First-principles data

## Hf5C4N [C2/m, monoclinic], (110) surface plane, 12.3 Å film
WC results
remark: doubtful: it includes the strain energy of another functional's geometry
γ_surf: 3.74 J m⁻²

## Cs3KAg2Sb2 [Pm, monoclinic], neutral Sb on the Ag site, 32-atom cell
DFT (PBEsol) results
theoretical width of the largest electronic gap close to EF: 0.700 eV
theoretical HOMO-LUMO energy gap ΔEHL: 0.700 eV

## V4AlC2P [P-6m2, hexagonal]
HSE06 hybrid DFT results
D(E) averaged from about 0.4 eV below to about 0.4 eV above EF: 0.322 states/eV per atom

## RhBi2 [P21/c], (010) surface, 13.6 Å film
HSE06 hybrid DFT results
theoretical bandgap: 0.00 eV
observed: bulk RhBi2 (phase not stated): band gap 0 eV (a metal, no gap)

## NaCrSe2 [R3m], (11-20) surface, 7.4 Å film
r2SCAN meta-GGA results
maximum local spin moment: 3.146 μ_B

## ordered Y3In0.75Al0.25 [P4/mmm, tetragonal], neutral Y-site vacancy (site 1 of 5), 32-atom cell, from the pure elements
DFT (PBEsol) results
formation energy: 1.45 eV

## Sc2FePt [P4/mmm, tetragonal]
DFT (PBEsol) results
D(E) averaged from about 0.2 eV below to about 0.2 eV above EF: 0.264 states/eV per atom

## FePtNi2 [I-4m2, tetragonal], (100) surface plane, 5.4 Å film
EAM (force field) results
γ_surf: 2.30 J m⁻²

## LaZnPO [P4/nmm], (101) surface, 7.3 Å film
DFT (PBEsol) results
conduction band minimum below the vacuum level: 1.84 eV

## digallium pentatelluride (Ga2Te5) [Cmc21, orthorhombic]
rVV10 results
remark: without LO-TO splitting
ω_max(Γ): 226 cm^-1

## Ba2MgAu6Si [R-3m, rhombohedral], In substitutional on Au, 1 in 18
r2SCAN meta-GGA results
substitutional energy: 0.59 eV

## TaPd [P4/nmm], Y substituting for Pd, 1 in 16
optB88-vdW results
remark: doubtful: it includes the strain energy of another functional's geometry
substitutional energy: 2.00 eV

## LaOBr, (101) film, about 14 Å thick, with Bi for the outermost La
HSEsol results
theoretical min. direct gap: 3.400 eV

## germanium carbide (GeC) [P3m1, trigonal]
DFT-LDA results
theoretical width of the largest electronic gap close to EF: 1.823 eV
theoretical HOMO-LUMO energy gap ΔEHL: 1.823 eV

## Nb3Rh [Pm-3n]
r2SCAN+rVV10 results
D(E) averaged from about 0.4 eV below to about 0.4 eV above EF: 0.813 states/eV per atom

## ScAuAg, (110) slab, about 7 Å thick
WC results
D(E) averaged from about 0.2 eV below to about 0.2 eV above EF: 0.722 states/eV per atom

## ordered SbSe1.5S0.5 [Cm, monoclinic]
rVV10 results
remark: doubtful
CBM effective mass: 0.24 mₑ

## Ti3FeN [Cmcm, orthorhombic], (110) surface plane, 11.4 Å film
HSE06 hybrid DFT results
theoretical bandgap: 0.00 eV

## Pt3Ag2 [I4/mmm], (001) surface, 10.1 Å film
r2SCAN meta-GGA results
work function Φ: 4.34 eV

## Y2Rh3PdIn2 [P3m1, trigonal], neutral Y on the In site (next to 6 Rh), 32-atom cell
MGGAC results
D(E) averaged from about 0.4 eV below to about 0.4 eV above EF: 0.569 states/eV per atom

## Rh2CoAl [Fm-3m, cubic], (110) surface plane, 4.2 Å film
r2SCAN meta-GGA results
γ_surf: 2.05 J m⁻²

## ordered PtS1.5Se0.5, 2D form
MS-PBEl results
remark: doubtful
conduction band minimum below the vacuum level: 4.50 eV

## AuI [C2/m], sheet, 4 layers
DFT-LDA results
conduction band minimum below the vacuum level: 3.49 eV

## MoReSn2S8 [P1, triclinic], In substitutional on Sn (site 1 of 2), 1 in 6
PET-MAD-S 1.6 (machine-learned potential) results
remark: doubtful: it includes the strain energy of another functional's geometry
substitutional energy: -0.28 eV